amorphous InGaZnO4 of low density (4.75 g/cm³), O atom (bonded to 1 Ga and 2 Zn; 2.66 Å from the defect) at interstitial H (charge -1; as a hydroxyl; nearest metals Zn at 2.6 Å, In at 2.7 Å, Ga at 2.7 Å, Zn at 2.8 Å and Ga at 2.9 Å) by HSE06 on r2SCAN geometries (remark: such values missed their lab check; a learned potential made the glass; metals trap two of the electrons, and in HSE06 such forms are almost never as stable as charge +1; includes a lasting rearrangement of the glass; the sign means little, as η is near 1) -> quadrupole coupling C_Q of ¹⁷O -4.14 MHz